DFT results

According to r2SCAN+rVV10, the reaction O-H* + O-ZnEt* → (O)2Zn* + C2H6 (later ligand exchange; following O-H* + ZnEt2 → O-ZnEt* + C2H6; the grafted Zn is bonded to one O and two OH of the surface) on (0001)-oriented α-Al2O3 with a hydroxylated surface, 15.3 bridge-bonded OH per nm² (1.37 nm² simulation cell) (remark: not checked against measurements) has an overall reaction energy, products separated of 0.38 eV, a ΔE(ads. products), pre-desorption reaction energy of 0.10 eV and a desorption energy of the volatile product of 0.28 eV.
At the r2SCAN on HSE06 geometries level, Si on Hf's site in monoclinic HfO2 (P21/c) (charge +1, spin 1/2, about C1 symmetry, nucleus: Hf with 7 O at 2.02 to 2.39 Å, 2.07 Å from the atom with the most spin) shows a site spin magnetisation (Voronoi-cell integration) of -0.013 electrons.